Calculated properties

Calculations on Ir (fcc) sigma-7 (321)[-111] symmetric tilt grain boundary with Cu solute (one solute atom per 0.83 nm²) with r²SCAN (remark: this method missed its lab check) yield a segregation energy from a substitutional site in bulk Ir (negative if bound) (most stable site) of -0.16 eV.